DFT results

Mo3Al [Pm-3n], Cr3Si-type structure, in shear on (011) along [100], other stresses relaxed by r²SCAN -> interatomic distance of the most elongated Mo-Al neighbor pair at 17.5% applied shear strain 2.907 Å, interatomic distance of the most elongated Mo-Al neighbor pair at 21% applied shear strain 2.941 Å, interatomic distance of the most elongated Mo-Al neighbor pair at 24.5% applied shear strain 2.975 Å, interatomic distance of the most elongated Mo-Al neighbor pair at 28% applied shear strain 3.012 Å, interatomic distance of the most elongated Mo-Al neighbor pair at 31.5% applied shear strain 3.047 Å, interatomic distance of the most elongated Mo-Al neighbor pair at 35% applied shear strain 3.079 Å